Simulation summary

formula	case	theory	remark	shortest Al–O bond length [angstrom]	d_max(Al–O) [angstrom]
hydroxylated α-Al2O3(0001) slab carrying 15.3 bridging OH groups per square nanometer of surface	surface Al atom (bonded to 5 O; 1.4 Å below the adsorbate-free surface's top heavy atom) beside intact adsorbed TaCl5, areal coverage of 0.73 per square nanometer	r2SCAN+rVV10	a bond of the surface opens	1.78	1.91